Simulation summary

compound, symmetry, method, DOS near EF (about ±0.2 eV) [states/eV per atom], mean Fermi velocity ⟨vF⟩ [10⁵ m/s]
MgGa3, Pm-3m, r²SCAN, 0.324, 13.54